Calculated properties

crystal, symmetry, method, r2SCAN band gap without spin-orbit coupling [eV]
monoclinic TlN2H6F, C2/c, r2SCAN, 3.58